First-principles data

r²SCAN+rVV10 shifted to the HSE06 gap run on Sr2PbUS6 (R3) finished: refractive index at 589 nm (across c) = 3.31, refractive index at 589 nm (along c) = 3.30
r²SCAN shifted to the HSE06 gap + SOC run on BiInSe (Pnma) finished: refractive index at 589 nm (along a) = 4.21, refractive index at 589 nm (along b) = 3.49, refractive index at 589 nm (along c) = 3.77
r²SCAN+U shifted to the HSE06 gap run on MoTl₃F₇ (Cm) finished: refractive index at 589 nm (at 16° from a) = 1.88, refractive index at 589 nm (at 22° from c) = 1.91, refractive index at 589 nm (along b) = 1.92
r²SCAN+U shifted to the HSE06 gap run on MoFe₂Sr₃O₉ (C2/m) finished: refractive index at 589 nm (along b) = 2.42, refractive index at 589 nm (nearly perpendicular to the ab plane) = 2.44, refractive index at 589 nm (at 3° from a) = 2.46
r²SCAN+U shifted to the HSE06 gap run on V₃Y₂O₉ (P2₁) finished: refractive index at 589 nm (along a) = 2.87, refractive index at 589 nm (along b) = 2.97, refractive index at 589 nm (along c) = 3.01
r²SCAN shifted to the HSE06 gap run on Ba2Cu2NpS5 (C2/m) finished: refractive index at 589 nm (nearly perpendicular to the bc plane) = 2.67, refractive index at 589 nm (at 7° from c) = 3.20, refractive index at 589 nm (along b) = 3.11
r²SCAN+rVV10 shifted to the HSE06 gap run on C₂H₆N₂S (P1̄) finished: refractive index at 589 nm (at 29° from b) = 1.71, refractive index at 589 nm (at 33° from a) = 1.78, refractive index at 589 nm (at 18° from c) = 1.89
r²SCAN shifted to the HSE06 gap + SOC run on PtBiAgS₃ (P2₁2₁2₁) finished: refractive index at 589 nm (along a) = 3.93, refractive index at 589 nm (along b) = 4.21, refractive index at 589 nm (along c) = 4.30